{"formula": "TaIrCo", "sg": "P63/mmc", "xc": "LDA", "N(E) within ~0.2 eV of EF [states/eV per atom]": 0.733}
{"formula": "IrAgCu3", "sg": "Cm", "xc": "HSE12s", "N(E) within ~0.2 eV of EF [states/eV per atom]": 0.393}
{"formula": "AlGa6La", "sg": "P4/mmm, no. 123", "xc": "HISS", "remark": "doubtful: the k-mesh, or the interpolation on it, may be too coarse", "N(E) within ~0.2 eV of EF [states/eV per atom]": 0.338}
{"formula": "Al3CuNi2", "sg": "Cmmm, no. 65", "case": "under 5 GPa", "xc": "HSE06", "N(E) within ~0.2 eV of EF [states/eV per atom]": 0.204}
{"formula": "Rh3Mo2Mg", "sg": "P4/mmm, no. 123", "xc": "PBEsol", "N(E) within ~0.2 eV of EF [states/eV per atom]": 0.644, "Voigt–Reuss–Hill shear modulus [GPa]": 112.7, "Young's modulus (Voigt–Reuss–Hill average) [GPa]": 286.4, "C11 [GPa]": 428.9, "C12 [GPa]": 85.79, "C13 [GPa]": 147.8}
{"formula": "NbTi3Si2", "sg": "Cmmm, no. 65", "xc": "r2SCAN", "N(E) within ~0.2 eV of EF [states/eV per atom]": 0.739, "free-carrier plasma energy averaged over all directions [eV]": 3.492, "ρ × λ (directional average) [10⁻¹⁶ Ω m²]": 13.17}
{"formula": "PtLu", "sg": "Cmcm, no. 63", "xc": "PBEsol", "N(E) within ~0.2 eV of EF [states/eV per atom]": 0.621, "average electron speed at the Fermi level [10⁵ m/s]": 5.140, "free-carrier plasma energy averaged over all directions [eV]": 5.184, "ρ × λ (directional average) [10⁻¹⁶ Ω m²]": 11.27}
{"formula": "AuIr3", "sg": "R-3m, no. 166", "xc": "HSE06", "N(E) within ~0.2 eV of EF [states/eV per atom]": 0.694, "average electron speed at the Fermi level [10⁵ m/s]": 6.646}